Computed values

| compound | space group | case | functional | remark | result |
|---|---|---|---|---|---|
| SrZnOSe | P6_3mc | - | r²SCAN | signs depend on the cell's orientation | piezoelectric stress coefficient (e15) 0.40 C/m²; piezoelectric stress coefficient (e31) 0.38 C/m²; piezoelectric stress coefficient (e33) -0.21 C/m² |
| D03 Ta3W | Fm-3m | - | r²SCAN | - | mean linear thermal expansion (100 K) 4.5 ppm/K; mean linear thermal expansion (200 K) 5.7 ppm/K; mean linear thermal expansion (300 K) 6.0 ppm/K; mean linear thermal expansion (400 K) 6.2 ppm/K; mean linear thermal expansion (500 K) 6.3 ppm/K; mean linear thermal expansion (700 K) 6.4 ppm/K |
| Ca2InN | Cmcm | negative charge carriers (e⁻) | HSE06 + SOC | - | Seebeck coefficient at 600 K (doping 1e+18 per cm³) 19 μV/K; Seebeck coefficient at 600 K (doping 1e+19 per cm³) 19 μV/K; Seebeck coefficient at 600 K (doping 1e+20 per cm³) 18 μV/K; Seebeck coefficient at 600 K (doping 1e+21 per cm³) 1 μV/K |
| α-Y2TiO5 | - | hole carriers | r²SCAN + SOC | - | Seebeck coefficient at 900 K (doping 1e+18 per cm³) 782 μV/K; Seebeck coefficient at 900 K (doping 1e+19 per cm³) 583 μV/K; Seebeck coefficient at 900 K (doping 1e+20 per cm³) 385 μV/K; Seebeck coefficient at 900 K (doping 1e+21 per cm³) 186 μV/K |